Calculations on a Pb atom occupying an Al lattice site in AlIn3PAs3 [#6] (1/4 substitution) with SOGGA (remark: doubtful: it includes the strain energy of another functional's geometry) yield a ΔE_sub of 1.42 eV.
With DFT-LDA, we obtain for an I atom occupying a Se lattice site (site 1 of 5) in ZrHf3S3Se5 [#1] (1/10 substitution) (remark: doubtful: it includes the strain energy of another functional's geometry) a ΔE_sub of -0.06 eV.
Calculations on a Se atom occupying a S lattice site (6-fold site) in Mg2BaS3 [#71] (1/27 substitution) with DFT (PBEsol) yield a ΔE_sub of 0.35 eV.
With DFT (PBEsol), we obtain for an As atom occupying a S lattice site (next to 2 Ac, 1 La and 3 Rb) in LaAcRb2S4 [#10] (1/16 substitution) a ΔE_sub of 3.38 eV.
With PET-MAD-S 1.6 (machine-learned potential), we obtain for W substituting for Bi in MgBi2O6 [P42/mnm] (1 in 8) a ΔE_sub of -6.11 eV.
With DFT-LDA, we obtain for a Sn atom occupying an In lattice site (site 1 of 4) in In4Te2SeS [#160] (1/16 substitution) (remark: doubtful: it includes the strain energy of another functional's geometry) a ΔE_sub of 0.93 eV.
Calculations on a Te atom occupying a Br lattice site (next to 3 Mn) in FeMnBr4 [#166] (1/16 substitution) with PET-OMat-S (machine-learned potential) (remark: doubtful: it includes the strain energy of another functional's geometry) yield a ΔE_sub of 1.77 eV.
With HSE06 hybrid DFT, we obtain for Ta substituting for Nb in LiNbO2 [R3m] (1 in 13) (remark: doubtful: it includes the strain energy of another functional's geometry) a ΔE_sub of 0.05 eV.